Simulation summary

Crystal  Space group  Case  measured  Method  Result
TiTaZrAl5  P4/mmm  -  -  r2SCAN  average DOS within approximately ±0.2 eV of the Fermi level 0.384 states/eV per atom
Zr₂HfC₃  I4/mmm, no. 139  on the lattice of HfTa2C3  -  r2SCAN  average DOS within approximately ±0.2 eV of the Fermi level 0.114 states/eV per atom
Rb (rubidium)  I4/mmm, no. 139  -  Rb (Im-3m): plasma energy = 3.65 eV (from optical plasma edge, core polarisation neglected)  PBEsol  average DOS within approximately ±0.2 eV of the Fermi level 0.887 states/eV per atom; average v_F 7.317 10⁵ m/s; direction-averaged Drude plasma frequency 3.805 eV; ħω_p,ab 3.802 eV; bare c-axis plasma frequency ω_p,c 3.812 eV; directionally averaged resistivity–mean free path product 24.79 10⁻¹⁶ Ω m²
TaHfN₂  P-6m2, no. 187  -  -  PBE  average DOS within approximately ±0.2 eV of the Fermi level 0.323 states/eV per atom; average v_F 4.929 10⁵ m/s
ε-ZrH2  I4/mmm  -3.6% uniaxial strain along [100]  -  optB88-vdW  average DOS within approximately ±0.2 eV of the Fermi level 0.317 states/eV per atom; average v_F 3.306 10⁵ m/s; direction-averaged Drude plasma frequency 3.354 eV; directionally averaged resistivity–mean free path product 17.03 10⁻¹⁶ Ω m²; strain energy E_s 4.796 meV/atom; uniaxial stress (+ tensile, − compressive) -2.939 GPa
YGa2  P6/mmm  -  -  PBEsol  average DOS within approximately ±0.2 eV of the Fermi level 0.418 states/eV per atom; average v_F 6.321 10⁵ m/s; Hill shear modulus 58.74 GPa; E_Hill 142.0 GPa; C11 190.1 GPa; C12 54.81 GPa
Ta₂HfC₃  P-3m1, no. 164  -  -  PBE  average DOS within approximately ±0.2 eV of the Fermi level 0.265 states/eV per atom
Li5Zr2  R-3m  -  -  r2SCAN  average DOS within approximately ±0.2 eV of the Fermi level 0.647 states/eV per atom; Hill shear modulus 13.01 GPa; E_Hill 33.17 GPa; C11 46.74 GPa; C12 14.34 GPa; C13 12.32 GPa
LuNi₂B₂C (lutetium nickel borocarbide)  I4/mmm, no. 139  -  -  r2SCAN  average DOS within approximately ±0.2 eV of the Fermi level 0.474 states/eV per atom
ordered Mo₀.₁₂₅W₀.₈₇₅  Im-3m, no. 229  -  -  PBEsol  average DOS within approximately ±0.2 eV of the Fermi level 0.473 states/eV per atom
fluorite-type PtAl2  Fm-3m  +4.5% biaxial strain in the (110) plane  -  r2SCAN  average DOS within approximately ±0.2 eV of the Fermi level 0.385 states/eV per atom; average v_F 9.874 10⁵ m/s; average in-plane normal stress (+ tensile, − compressive) 5.466 GPa
LuNi2Ge2  I4/mmm  -  -  PBEsol  average DOS within approximately ±0.2 eV of the Fermi level 0.640 states/eV per atom; Hill shear modulus 47.24 GPa; E_Hill 127.0 GPa; C11 198.7 GPa; C12 77.66 GPa; C13 116.3 GPa